Compound	Space group	Case	Method	Remark	Result
IrV3(110) surface	Fm-3m	10.5 Å slab	PBEsol	-	surface energy σ 3.06 J m-2
Ti3Co5Al2	P4/mmm	(110) surface, 8.2 Å film	r2SCAN	doubtful	D(E) averaged from about 0.2 eV below to about 0.2 eV above EF 0.515 states/eV per atom; spin polarization near EF 11.74 %; maximum site-projected spin moment 1.333 Bohr magnetons